MnLa₂BaO₅ (I4/mcm, #140) was studied in r2SCAN+U, where its density equals 6.45 g/cm3 and its signed distance to the hull of all other phases (positive above) equals 3 meV/atom.

Ru₃TiO₈ (Immm, #71) was studied in r2SCAN, where its density equals 6.28 g/cm3, its signed distance to the hull of all other phases (positive above) equals 43 meV/atom, its cohesive energy E_c equals 5.54 eV per atom and its DOS at the Fermi level equals 0.21 per eV per atom.

Ti2InN (P-3m1) was studied in r2SCAN, where its density equals 6.35 g/cm3, its cohesive energy E_c equals 5.19 eV per atom and its DOS at the Fermi level equals 0.69 per eV per atom. Experiment gives Ti2InN (hexagonal, P63/mmc) a density of 6.54 g/cm³ (X-ray density).

Within r2SCAN+rVV10, trirutile iron(III) tellurate is found to have a density of 5.80 g/cm3, a signed distance to the hull of all other phases (positive above) of -72 meV/atom and a cohesive energy E_c of 4.76 eV per atom.

Within r2SCAN, Ac₄GeSe₃ (I4/mmm, #139) is found to have a density of 7.76 g/cm3, a signed distance to the hull of all other phases (positive above) of -3 meV/atom, a cohesive energy E_c of 5.13 eV per atom and a DOS at the Fermi level of 0.38 per eV per atom.

neodymium iridate (Nd₂Ir₂O₇) (Cmc2₁, #36) was studied in r2SCAN, where its density equals 9.26 g/cm3, its signed distance to the hull of all other phases (positive above) equals 147 meV/atom and its DOS at the Fermi level equals 0.33 per eV per atom.

Within r2SCAN, Nb₂Mg₃O₈ (Cmce, #64) is found to have a density of 4.12 g/cm3 and a cohesive energy E_c of 6.09 eV per atom.

Within PBEsol, CuLiO (I4/mmm, #139) is found to have a density of 4.29 g/cm3.

ordered Cu₂Te₀.₅Se₀.₅ (P3m1, #156) was studied in r2SCAN, where its density equals 7.00 g/cm3, its signed distance to the hull of all other phases (positive above) equals 45 meV/atom, its cohesive energy E_c equals 3.47 eV per atom and its DOS at the Fermi level equals 0.10 per eV per atom.

Within r2SCAN, ordered MgTe₀.₂Se₀.₈ (R3̄m, #166) is found to have a density of 4.34 g/cm3 and a cohesive energy E_c of 3.44 eV per atom.

Within PBEsol, IrSi₂ (Fm3̄m, #225) is found to have a density of 9.03 g/cm3, a signed distance to the hull of all other phases (positive above) of 54 meV/atom and a DOS at the Fermi level of 0.35 per eV per atom.

Within r2SCAN+D4, Nb₉HfC₂P₇SBr (R3m, #160) is found to have a density of 6.85 g/cm3 and a DOS at the Fermi level of 0.279 per eV per atom.

Within r2SCAN, SrHfGeO5 (C2/c) is found to have a density of 6.22 g/cm3, a signed distance to the hull of all other phases (positive above) of -16 meV/atom and a cohesive energy E_c of 6.30 eV per atom.

AlAuCu₂ (I4/mmm, #139) (ISPIN = 1) was studied in r2SCAN, where its density equals 10.72 g/cm3, its cohesive energy E_c equals 3.94 eV per atom and its DOS at the Fermi level equals 0.265 per eV per atom.

Ba2AgInTe4 (I-42m) was studied in r2SCAN+rVV10, where its density equals 6.36 g/cm3, its signed distance to the hull of all other phases (positive above) equals 46 meV/atom and its cohesive energy E_c equals 3.73 eV per atom.

LaNiSi2 (Cmcm) was studied in r2SCAN, where its density equals 5.86 g/cm3, its signed distance to the hull of all other phases (positive above) equals -25 meV/atom, its cohesive energy E_c equals 5.31 eV per atom and its DOS at the Fermi level equals 0.41 per eV per atom.

Within r2SCAN, Ga₃Ti₁₂KC₆O₆ (P6̄2m, #189) is found to have a density of 4.42 g/cm3, a signed distance to the hull of all other phases (positive above) of 68 meV/atom, a cohesive energy E_c of 6.24 eV per atom and a DOS at the Fermi level of 0.43 per eV per atom.

BaB₂C₂ (P4/mbm, #127) was studied in r2SCAN, where its density equals 4.57 g/cm3, its cohesive energy E_c equals 6.23 eV per atom and its DOS at the Fermi level equals 0.043 per eV per atom.

Within r2SCAN, Pt₃Ni (R3̄m, #166) is found to have a density of 18.54 g/cm3, a signed distance to the hull of all other phases (positive above) of 3 meV/atom, a cohesive energy E_c of 5.52 eV per atom and a DOS at the Fermi level of 0.77 per eV per atom.

Within r2SCAN, w-BN (P63mc) is found to have a density of 3.49 g/cm3, a signed distance to the hull of all other phases (positive above) of 78 meV/atom and a cohesive energy E_c of 6.79 eV per atom. Measurements on BN (P63mc) find a density of 3.48 g/cm³ (wurtzite, 300 K). Measurements on BN (phase not stated) find a cohesive energy of 1286.9 kJ/mol (atomization enthalpy at 298 K).

Al₃W₄B₄ (Immm, #71) was studied in r2SCAN, where its density equals 11.46 g/cm3, its signed distance to the hull of all other phases (positive above) equals 17 meV/atom, its cohesive energy E_c equals 6.45 eV per atom and its DOS at the Fermi level equals 0.21 per eV per atom.

Within r2SCAN, Pd₂KRb₃Te₂O₁₀ (P2₁/m, #11) is found to have a density of 5.55 g/cm3 and a cohesive energy E_c of 3.78 eV per atom.

Within r2SCAN, ZnPt₅Mg₆ (P2/m, #10) is found to have a density of 10.47 g/cm3, a signed distance to the hull of all other phases (positive above) of 23 meV/atom, a cohesive energy E_c of 4.14 eV per atom and a DOS at the Fermi level of 0.27 per eV per atom.

Al2V3O8 (P43212) was studied in r2SCAN, where its density equals 4.12 g/cm3, its signed distance to the hull of all other phases (positive above) equals 72 meV/atom and its cohesive energy E_c equals 6.22 eV per atom.

PuNaO₃ (Pnma, #62) was studied in r2SCAN, where its density equals 7.64 g/cm3, its signed distance to the hull of all other phases (positive above) equals 66 meV/atom and its cohesive energy E_c equals 5.30 eV per atom.

Within r2SCAN, Mn2Pt5Ga (Pbam) is found to have a density of 16.14 g/cm3, a signed distance to the hull of all other phases (positive above) of -27 meV/atom, a cohesive energy E_c of 5.37 eV per atom and a DOS at the Fermi level of 0.36 per eV per atom.

Pt₄Si₇ (Fd3̄m, #227) was studied in PBEsol, where its density equals 8.83 g/cm3, its signed distance to the hull of all other phases (positive above) equals 24 meV/atom and its DOS at the Fermi level equals 0.31 per eV per atom.

Within r2SCAN+rVV10, I-copper tungsten sulfide is found to have a density of 4.96 g/cm3, a signed distance to the hull of all other phases (positive above) of 39 meV/atom and a cohesive energy E_c of 4.64 eV per atom.

Within r2SCAN+rVV10, HgBeTe2 (I-42d) is found to have a density of 6.97 g/cm3 and a cohesive energy E_c of 2.71 eV per atom.

GaFeRh₂ (P4/mmm, #123) was studied in r2SCAN, where its density equals 10.30 g/cm3, its signed distance to the hull of all other phases (positive above) equals 24 meV/atom, its cohesive energy E_c equals 5.12 eV per atom and its DOS at the Fermi level equals 0.31 per eV per atom.

Bi₄Nb₁₄K₃ (P4/mmm, #123) (ISPIN = 1) was studied in r2SCAN+rVV10, where its density equals 6.47 g/cm3, its cohesive energy E_c equals 5.20 eV per atom and its DOS at the Fermi level equals 0.691 per eV per atom.

Bi₃AuPd (Pm, #6) was studied in r2SCAN+rVV10, where its density equals 12.19 g/cm3, its signed distance to the hull of all other phases (positive above) equals 50 meV/atom, its cohesive energy E_c equals 3.27 eV per atom and its DOS at the Fermi level equals 0.41 per eV per atom.